formula & space group & system & method & remark & result & expt. \\
\hline
WV2O6 & C2 & opposite spins on successive (110) layers & PBEsol & - & D_calc 3.557 g/cm³; average nearest-neighbour interatomic distance 1.793 angstrom & WV2O6 (P42/mnm): density = 6560 kg/m³, or 6.56 g/cm³ \\
Pb3Zn2S4Se & R3m & - & PBEsol & - & D_calc 7.219 g/cm³; average nearest-neighbour interatomic distance 2.703 angstrom; unit-cell edge length a 3.915 angstrom; c-axis length 49.90 angstrom; average nearest-neighbor distance at the 6-coordinate Zn site 2.643 angstrom & - \\
UPtGa5 & P4/mmm & - & PBEsol & - & D_calc 10.47 g/cm³; average nearest-neighbour interatomic distance 2.662 angstrom; unit-cell edge length a 4.294 angstrom; c-axis length 6.722 angstrom; average nearest-neighbor distance at the 8-coordinate Pt site 2.564 angstrom & a = 4.341, c = 6.813 Å (HoGa5Co type) \\
K2GeBr4 & I4/mmm & - & PBEsol & - & D_calc 3.250 g/cm³; average nearest-neighbour interatomic distance 2.857 angstrom; unit-cell edge length a 5.418 angstrom; c-axis length 16.38 angstrom; average nearest-neighbor distance at the 9-coordinate K site 3.637 angstrom & - \\
In2Ga2Te3O3 & Cm & - & r2SCAN+D3(BJ) & - & D_calc 5.859 g/cm³; average nearest-neighbour interatomic distance 2.179 angstrom; unit-cell edge length a 22.32 angstrom; unit cell dimension b 3.180 angstrom; c-axis length 6.451 angstrom; conventional-cell β 97.97 degrees & - \\
B2 MnPd & Pm-3m & biaxial ε_∥ = -2.4%, (001) plane & PBEsol & not the ground state & D_calc 9.221 g/cm³; average nearest-neighbour interatomic distance 2.666 angstrom; minimum distance from Mn to its nearest neighbors 2.666 angstrom; maximum first-shell bond length around manganese 2.666 angstrom; out-of-plane strain ε_⊥ for the (001) orientation 5.526 % & - \\
LaPdPb & P-6m2 & - & r2SCAN & - & D_calc 9.625 g/cm³; average nearest-neighbour interatomic distance 2.985 angstrom; unit-cell edge length a 4.817 angstrom; c-axis length 3.886 angstrom; average nearest-neighbor distance at the 3-coordinate Pb site 2.781 angstrom & - \\
Sc2CuO4 & I4/mmm & - & PBEsol & - & D_calc 4.939 g/cm³; average nearest-neighbour interatomic distance 1.994 angstrom; unit-cell edge length a 3.684 angstrom; c-axis length 10.77 angstrom; average nearest-neighbor distance at the 4-coordinate Sc site 2.108 angstrom & - \\
FeGaO4 & I4_1md & - & r2SCAN & - & D_calc 5.539 g/cm³; average nearest-neighbour interatomic distance 1.830 angstrom; unit-cell edge length a 6.266 angstrom; c-axis length 5.790 angstrom; average nearest-neighbor distance at the 6-coordinate Ga site 1.944 angstrom & - \\
CaRuAs & P4/nmm & - & rVV10 & - & D_calc 5.831 g/cm³; average nearest-neighbour interatomic distance 2.711 angstrom; unit-cell edge length a 4.250 angstrom; c-axis length 6.813 angstrom; average nearest-neighbor distance at the 8-coordinate Ca site 3.089 angstrom & - \\
NaBiSn2O6 & C2/m & - & HSE06 & - & D_calc 5.656 g/cm³; average nearest-neighbour interatomic distance 2.043 angstrom; unit-cell edge length a 11.18 angstrom; unit cell dimension b 5.636 angstrom; c-axis length 5.697 angstrom; conventional-cell β 112.3 degrees & - \\
MnFe11Ag4Pd2Ni2 & I4mm & - & PBEsol & - & D_calc 9.293 g/cm³; average nearest-neighbour interatomic distance 2.520 angstrom; unit-cell edge length a 3.759 angstrom; c-axis length 36.19 angstrom; average nearest-neighbor distance at the 12-coordinate Ag site 2.730 angstrom & - \\
Cd3SnSeTe3 & R3m & - & r2SCAN & - & D_calc 6.866 g/cm³; average nearest-neighbour interatomic distance 2.995 angstrom; unit-cell edge length a 4.293 angstrom; average nearest-neighbor distance at the 6-coordinate Cd site 3.016 angstrom & - \\
Hg2Ge2As3P & C2 & - & r2SCAN & - & D_calc 6.761 g/cm³; average nearest-neighbour interatomic distance 2.438 angstrom; unit-cell edge length a 12.67 angstrom; unit cell dimension b 5.926 angstrom; c-axis length 5.898 angstrom; conventional-cell β 117.1 degrees & - \\
C2H6P10S2 & P-1 & - & rVV10 & - & D_calc 2.151 g/cm³; average nearest-neighbour interatomic distance 1.716 angstrom; unit-cell edge length a 5.972 angstrom; unit cell dimension b 6.182 angstrom; c-axis length 9.493 angstrom; average first-shell bond length around the P site 1.934 angstrom & - \\
Nb3AlN & Cmcm & - & r2SCAN & - & D_calc 7.235 g/cm³; average nearest-neighbour interatomic distance 2.280 angstrom; unit-cell edge length a 3.250 angstrom; unit cell dimension b 10.71 angstrom; c-axis length 8.432 angstrom; average nearest-neighbor distance at the 8-coordinate Al site 2.720 angstrom & - \\
Cu5Co2Ni5 & C2/m & - & PBEsol & - & D_calc 9.376 g/cm³; average nearest-neighbour interatomic distance 2.443 angstrom; unit-cell edge length a 10.47 angstrom; unit cell dimension b 3.475 angstrom; c-axis length 7.915 angstrom; conventional-cell β 116.3 degrees & - \\
CuMoSe4 & P1 & P1 order with 67% unlike pairs & PBEsol & - & D_calc 6.790 g/cm³; average nearest-neighbour interatomic distance 2.436 angstrom; unit-cell edge length a 8.103 angstrom; unit cell dimension b 8.279 angstrom; c-axis length 8.648 angstrom & - \\
BiNSe2F6 & Cmmm & - & HSE06+D3 & - & D_calc 4.111 g/cm³; average nearest-neighbour interatomic distance 1.887 angstrom; c-axis length 6.378 angstrom; average first-shell bond length around the Se site 1.629 angstrom & - \\
Ir2As3N & P2_1 & - & r2SCAN & - & D_calc 10.93 g/cm³; average nearest-neighbour interatomic distance 2.210 angstrom; unit-cell edge length a 5.784 angstrom; unit cell dimension b 5.893 angstrom; c-axis length 5.962 angstrom; conventional-cell β 111.3 degrees & - \\
Zr2AgGa3 & R-3m & - & r2SCAN & - & D_calc 7.911 g/cm³; average nearest-neighbour interatomic distance 2.787 angstrom; unit-cell edge length a 5.321 angstrom; average nearest-neighbor distance at the 6-coordinate Ag site 2.633 angstrom & - \\
Zr4W & I4/m & - & r2SCAN & - & D_calc 8.425 g/cm³; average nearest-neighbour interatomic distance 2.856 angstrom; unit-cell edge length a 7.928 angstrom; c-axis length 3.442 angstrom; average nearest-neighbor distance at the 14-coordinate Zr site 3.267 angstrom & - \\
GaBiS2 & R-3m & - & r2SCAN & - & D_calc 5.973 g/cm³; average nearest-neighbour interatomic distance 2.867 angstrom; unit-cell edge length a 4.071 angstrom; c-axis length 19.92 angstrom; average nearest-neighbor distance at the 6-coordinate S site 2.878 angstrom & - \\
As2O2Se & I4/mmm & - & r2SCAN & - & D_calc 6.081 g/cm³; average nearest-neighbour interatomic distance 2.290 angstrom; unit-cell edge length a 3.572 angstrom; c-axis length 11.16 angstrom; average nearest-neighbor distance at the 4-coordinate As site 2.104 angstrom & - \\